Calculated properties

In experiments on GeMgO3 (phase not stated), the formation enthalpy is -1208.3 kJ/mol (298 K). Within optB88-vdW, post-perovskite GeMgO3 is found to have a formation energy of -2.21 eV/atom.
Within rev-vdW-DF2, BMnN2 in P-3m1 (at 8 GPa) is found to have a density of states within about 0.2 eV of the Fermi level of 0.531 states/eV per atom.
Within GW (G0W0@PBE), SrAl2HfO6 in P4/mmm is found to have a calculated band gap of 3.63 eV.
NNaO3 in R3m was studied in PBE (remark: doubtful), where its hole mass (harmonic mean over directions) equals 2.465 m_e.